Calculated properties

ZrHfO4 [#7], Al dopant on a Zr site (Al(Zr)), N↑ − N↓ equivalent to 2 μB at q = +1 and 1 μB at q = 0
functional: HISS
remark: the same atoms are lower as another defect; such values missed their lab check
emission bandwidth at 0 K for electron capture by a center of charge +1: 0.56 eV

monoclinic HfO2 [P21/c], interstitial Ni, net spin 0 μB at charge +2 and 1 μB at charge +1
functional: DFT-HSE06
remark: a lower electronic state was found; such values missed their lab check
emission bandwidth at 0 K for electron capture by a center of charge +2: 0.64 eV

diamond (C), B-vacancy complex (V(C)–B(C)), N↑ − N↓ equivalent to 2 μB at q = -1 and 1 μB at q = -2
functional: HISS
remark: the pair isn't bound at some charges; such values missed their lab check
emission bandwidth at 0 K for electron capture by a center of charge -1: 0.25 eV
PL band width W(0 K) for hole capture by the -2 state: 0.28 eV

corundum (Al2O3), Mo interstitial (Mo(i)), N↑ − N↓ equivalent to 2 μB at q = +4 and 3 μB at q = +3
functional: HISS
remark: the same atoms are lower as another defect; an unsure charge correction; such values missed their lab check
emission bandwidth at 0 K for electron capture by a center of charge +4: 0.80 eV

4H-SiC, Ti–P complex (Ti(Si)–P(C)), on the quasi-cubic site of C and the quasi-cubic site of Si, net spin 0 μB at charge +1 and 1 μB at charge 0
functional: HISS
remark: such values missed their lab check
emission bandwidth at 0 K for electron capture by a center of charge +1: 0.42 eV
PL band width W(0 K) for hole capture by the 0 state: 0.41 eV